{"formula": "Ti5Si4(001) (P41212) on Ba2ZrS4(001) (I4/mmm)", "xc": "r2SCAN+rVV10", "remark": "this method failed a lab check: work of separation", "ideal work of separation [J m⁻²]": 1.50}
{"formula": "R-3m RbLaO2(0001) on P-6m2 GaSe(0001)", "xc": "r2SCAN+rVV10", "ideal work of separation [J m⁻²]": 0.224, "shortest interatomic distance across the interface [Å]": 3.75, "interface dipole barrier [eV]": -2.21}